DFT results

compound  symmetry  system  functional  remark  ²⁷Al Fermi contact coupling A_iso [MHz]  b(²⁷Al) = (A∥ − A_iso)/2 [MHz]
sapphire (aluminum oxide)  -  defect pair of Al-site Ca and a vacant Al site, charge -3, spin 1/2, about C1 symmetry, nucleus: Al with 6 O at 1.83 to 1.97 Å, part of the defect, 3.7 Å from the atom with the most spin  DFT-HSE06  the isotropic part lacks core polarization  -0.06  0.33
wurtzite aluminum nitride  P6₃mc, hexagonal  defect pair of Al-site Ca and Al-site Zn, charge +1, spin 3/2, about Cs symmetry, nucleus: Al with 4 N at 1.85 to 1.95 Å, 1.95 Å from the atom with the most spin, mean of 2 alike  DD-PBE0 on HSE06 geometries  a state with opposed spins is lower; the ground state is unsure; the isotropic part lacks core polarization  -7.22  0.30